DFT results

crystal, system, method, remark, result
reduced-density amorphous InGaZnO4 (ρ = 5.53 g cm⁻³), "O atom (neighbours Zn at 1.88 Å (which has 2 O), Zn at 1.89 Å (4 O), In at 2.14 Å (5 O); 3.3 Å from the defect) at an O vacancy (charge 0; the missing O was bonded to 2 In, 1 Ga and 1 Zn; nearest metals Zn at 1.5 Å, Ga at 1.6 Å, In at 2.3 Å, In at 2.6 Å and Zn at 3.8 Å), 1 eV broadening, energies calibrated against the measured ZnO peak", r²SCAN with a full core hole, such values missed their lab check; a learned potential made the glass, O K-edge absorption onset at a cross section of 0.25 Mb 531.36 eV; center of gravity of the O K-edge absorption from 528 to 548 eV 538.70 eV; location of the 1st of 3 maxima in the O K-edge absorption cross-section 533.1 eV; O K-edge absorption peak energy (2nd of 3 peaks) 536.3 eV; energy of the 3rd of 3 peaks in the O K-edge XAS spectrum 544.6 eV
(101) face of alpha-cristobalite SiO2 carrying 4.9 hydroxyls per square nanometre as single silanols, "Ru atom (in C8H8O2Ru; bonded to 6 C, and to O of the surface) of the adsorbed product of the step Ru(chd)(CO)3 → Ru(chd)(CO)2* + CO (chd = 1,3-cyclohexadiene), 0.61 nm⁻² coverage", r²SCAN+rVV10, the product may have lower forms, length of the shortest ruthenium–carbon bond 1.86 Å; maximum Ru–C bond length 2.25 Å; distance from adsorbate Ru to the bonded surface O atom 2.33 Å; height above the topmost non-hydrogen atom of the adsorbate-free surface 1.6 Å